First-principles data

Sr$_4$GeN$_4$ (P2$_1$/c) | DFT-r2SCAN (remark: without LO-TO splitting) | top optical phonon 627 cm-1
Zr$_2$Sb$_2$S$_7$ (Imm2) | r²SCAN+rVV10 (remark: has imaginary modes; without LO-TO splitting) | top optical phonon 380 cm-1
Ca2ZnSbP (P21/m) | r²SCAN+rVV10 (remark: without LO-TO splitting) | top optical phonon 382 cm-1
ZnInGaSe3S (P1) | r²SCAN+rVV10 (remark: without LO-TO splitting) | top optical phonon 330 cm-1